First-principles data

La2CoGaO6 (10-14) (R-3), no spin by r2SCAN+U -> IP 6.08 eV